DFT results

When Ga substituting for Al (next to 6 Al, 2 Cu and 6 Ni) in CoNi3Cu2Al6 (Amm2) (1 in 12) is calculated with DFT-HSE06, the substitutional energy is 0.49 eV.
When Au_Ag in tetragonal silver zinc tin sulfide (I-42m, No. 121) (1/8 substitution) is calculated with rMS-RPBEl (remark: doubtful: it includes the strain energy of another functional's geometry), the substitutional energy is 0.52 eV.
We ran DFT-PBEsol on Na_K in cubic AlKFr2Cl6 (Fm-3m, No. 225) (1/4 substitution) and found that its substitutional energy is 0.40 eV.
When Pd_Rh (11-fold site) in tetragonal Rh5ZrSi (P4/mmm, No. 123) (1/20 substitution) is calculated with DFT-PBEsol, the substitutional energy is -0.20 eV.
When Ge_P in trigonal TiP2O6F2 (P-3, No. 147) (1/6 substitution) is calculated with r2SCAN+rVV10, the substitutional energy is 5.09 eV.
When P_S (site 4 of 8) in triclinic SnWTa2S8 (P1, No. 1) (1/16 substitution) is calculated with SOGGA11 (remark: doubtful: it includes the strain energy of another functional's geometry), the substitutional energy is 0.76 eV.
When Zn substituting for Cd (site 4 of 7) in Cd7Se2Te5 (R3m) (1 in 21) is calculated with DFT-HSE06 (remark: doubtful: it includes the strain energy of another functional's geometry), the substitutional energy is 0.15 eV.
When Ge substituting for Si in Mg3Si2 (P4/mbm) (1 in 16) is calculated with WC (remark: doubtful: it includes the strain energy of another functional's geometry), the substitutional energy is -0.22 eV.
When Zn_Ga in hexagonal GaInNb4B2 (P-6m2, No. 187) (1/4 substitution) is calculated with DFT-r2SCAN, the substitutional energy is 0.87 eV.
We ran DFT-HSE06 on Ag_Mg in tetragonal Bi2CdMgLi2 (P-4m2, No. 115) (1/4 substitution) (remark: doubtful: it includes the strain energy of another functional's geometry) and found that its substitutional energy is 1.16 eV.
When Sb_Bi (8-fold site) in tetragonal Bi2CuCa (P4/nmm, No. 129) (1/16 substitution) is calculated with DFT-PBEsol, the substitutional energy is -0.08 eV.
We ran DFT-r2SCAN on Zn_Fe in tetragonal SnFe2Ba3O9 (P4/mmm, No. 123) (1/4 substitution) and found that its substitutional energy is 1.33 eV.